crystal; symmetry; system; method; remark; result
stannite copper zinc tin sulfide; -; -; DFT-r2SCAN; -; "mean linear thermal expansion (1000 K) 10.8 ppm/K; mean linear thermal expansion (1300 K) 10.9 ppm/K"
BaSrMgAsP; Cmc21; electrons; r²SCAN + spin-orbit coupling; -; "Seebeck coefficient at 900 K (doping 1e+18 per cm³) -555 μV/K; Seebeck coefficient at 900 K (doping 1e+19 per cm³) -360 μV/K; Seebeck coefficient at 900 K (doping 1e+20 per cm³) -182 μV/K; Seebeck coefficient at 900 K (doping 1e+21 per cm³) -89 μV/K"
zinc tetraborate; #63; -; DFT-r2SCAN; without LO-TO splitting; highest zone-center phonon 1189 cm-1
CsErZnTe3; #63; -; r²SCAN+rVV10; -; "rms displacement at 298 K (Zn, a) 0.128 Å; rms displacement at 298 K (Zn, b) 0.146 Å; rms displacement at 298 K (Zn, c) 0.117 Å; rms displacement at 298 K (Te, a) 0.110 Å; rms displacement at 298 K (Te, b) 0.121 Å; rms displacement at 298 K (Te, c) 0.110 Å"
Sr4OBr6; P63mc; at 300 K; r²SCAN+rVV10; -; "lattice thermal conductivity (a) 0.82 W/(m K); lattice thermal conductivity (b) 0.82 W/(m K); lattice thermal conductivity (c) 0.86 W/(m K)"
GaCrS3; #62; for T = 600 K; DFT-r2SCAN; -; "cubic forces at classical thermal displacements percent of harmonic 23; four phonon percent of heat carrying phonons scattering 10; tunnelling percent of conductivity 2"
CaZn5; #191; -; DFT-r2SCAN; -; "compliances at 0 K (S11 + S12) 6.78 1/TPa; compliances at 0 K (S13) -1.40 1/TPa; compliances at 0 K (S33) 6.38 1/TPa"
La2MgSnO6; #148; hole carriers; r²SCAN + spin-orbit coupling; -; "highest power factor over relaxation time (300 K) 40 ×10¹⁰ W/(m K² s); highest power factor over relaxation time (600 K) 53 ×10¹⁰ W/(m K² s); highest power factor over relaxation time (900 K) 60 ×10¹⁰ W/(m K² s)"
Sr2AuN; #63; -; r²SCAN + spin-orbit coupling; The undoped crystal's own electrons and holes change the coefficient by 10 μV/K or more up to 10²⁰ per cm³ at 300 K, up to 10²⁰ at 600 K and up to 10²¹ at 900 K, and the second set's often at heavier doping and lower temperature too. Those values, of which some even have their sign reversed, hang on the gap, and on giving electrons and holes the same relaxation time. r2SCAN can close a real gap. HSE06 gives these bands a gap of 0.05 eV; "undoped carriers of each sign (300 K) 2.7e+19 per cm³; undoped carriers of each sign (600 K) 1.1e+20 per cm³; undoped carriers of each sign (900 K) 2.3e+20 per cm³"
calcium silicon nitride; #122; -; DFT-r2SCAN; -; "largest shear thickness coupling k2 19.3 %; largest clamped film e31f 2.73 C/m²; largest harvesting figure 46.4 GPa"
Ca4P6N12S; #217; for T = 600 K; DFT-r2SCAN; -; "lattice thermal conductivity 2.6 W/(m K); isotopically pure lattice thermal conductivity 2.6 W/(m K); lattice thermal conductivity in 100 nm grains 2.4 W/(m K); lattice thermal diffusivity 1.0 mm²/s; isochoric heat capacity 2.48 MJ/(m³ K); heat capacity weighted anharmonic linewidth percent of frequency 3.7"
Ba6TeSe4; #63; for T = 300 K; r²SCAN+rVV10; -; "frequency below which heat is carried in 100 nm grains (50%) 45 cm-1; frequency below which heat is carried in 100 nm grains (90%) 77 cm-1"